Compound & Space group & Theory & Result \\
\hline
chalcopyrite CuInS2 & I-42d & r2SCAN & mean lattice thermal conductivity with one isotope of each element at 300 K by the Boltzmann equation in r2SCAN 9.00 W/(m K); share of the heat-carrying phonons' scattering that is by four-phonon collisions at 300 K by the Boltzmann equation in r2SCAN 22 % \\
HgV2O6 & C2/m & r2SCAN+D4, harmonic & lowest optical phonon at Γ (negative if imaginary) by r2SCAN 80 cm⁻¹; highest phonon at Γ without the LO shift by r2SCAN 954 cm⁻¹; lowest phonon among the waves that double the cell (negative if imaginary) by r2SCAN 37 cm⁻¹; most imaginary phonon (negative, or 0 if there is none) by r2SCAN 0 cm⁻¹; top of the phonon spectrum by r2SCAN 997 cm⁻¹; mean phonon frequency by r2SCAN 383 cm⁻¹ \\